Simulation summary

boron monoarsenide [F-43m, No. 216] (in tension along [211], other stresses relaxed) was studied in PBEsol (remark: not checked against measurements), where its nominal tensile strain at the stress maximum equals 17.5 %.
copper monoiodide [F-43m, No. 216] (in tension along [111], other stresses relaxed) was studied in PBEsol (remark: not checked against measurements; the functionals may not fail in the same way), where its nominal tensile strain at the stress maximum equals 15.6 %.
niobium trialuminide [I4/mmm, No. 139] (D022 structure, in tension along [111], other stresses relaxed) was studied in RPBE (remark: not checked against measurements; in r2SCAN an instability sets in before the peak), where its nominal tensile strain at the stress maximum equals 22.5 %.
zirconium(IV) oxide [Pca21, No. 29] (polar orthorhombic structure, axes b < c < a, in tension along [010], other stresses relaxed) was studied in PBEsol (remark: not checked against measurements), where its nominal tensile strain at the stress maximum equals 15 %.
Ni2Al3 [P-3m1, No. 164] (D513 structure, in tension along [10-10], other stresses relaxed) was studied in r2SCAN (remark: not checked against measurements), where its nominal tensile strain at the stress maximum equals 17.5 %.
rhodium aluminide [Pm-3m, No. 221] (in tension along [111], other stresses relaxed) was studied in r2SCAN (remark: not checked against measurements; in r2SCAN an instability sets in before the peak), where its nominal tensile strain at the stress maximum equals 22.5 %.
cobalt metal [P63/mmc, No. 194] (in tension along [2-1-10], other stresses relaxed) was studied in PBEsol (remark: not checked against measurements; the functionals may not fail in the same way), where its nominal tensile strain at the stress maximum equals 8.1 %.
vanadium metal [Im-3m, No. 229] (in tension along [111], other stresses relaxed) was studied in r2SCAN (remark: not checked against measurements; in r2SCAN an instability sets in before the peak), where its nominal tensile strain at the stress maximum equals 37.5 %.
hafnium(IV) oxide [Pca21, No. 29] (polar orthorhombic structure, axes b < c < a, in tension along [100], other stresses relaxed) was studied in r2SCAN (remark: not checked against measurements; the functionals may not fail in the same way), where its nominal tensile strain at the stress maximum equals 4.4 %.
Within r2SCAN, ruthenia [P42/mnm, No. 136] (rutile-type structure, in tension along [110], other stresses relaxed) (remark: not checked against measurements; run without spin, though a magnetic state lies lower at the highest stress; in r2SCAN an instability sets in before the peak; the crystal gives way abruptly) is found to have a nominal tensile strain at the stress maximum of 9.4 %.
Within optB88-vdW, boron nitride [P63/mmc, No. 194] (layered hexagonal structure, in tension along [2-1-10], other stresses relaxed) (remark: not checked against measurements; in r2SCAN+rVV10 an instability sets in before the peak) is found to have a nominal tensile strain at the stress maximum of 35 %.
Within r2SCAN, trigermanium tetranitride [P63/m, No. 176] (β-Si3N4-type structure, in tension along [2-1-10], other stresses relaxed) (remark: not checked against measurements; the crystal gives way abruptly) is found to have a nominal tensile strain at the stress maximum of 19.4 %.
Ti2AlN [P63/mmc, No. 194] (MAX-phase structure, in tension along [10-10], other stresses relaxed) was studied in r2SCAN (remark: not checked against measurements), where its nominal tensile strain at the stress maximum equals 22.5 %.
Within RPBE, nickel [Fm-3m, No. 225] (in tension along [100], other stresses relaxed) (remark: not checked against measurements; in PBEsol an instability sets in before the peak) is found to have a nominal tensile strain at the stress maximum of 35 %.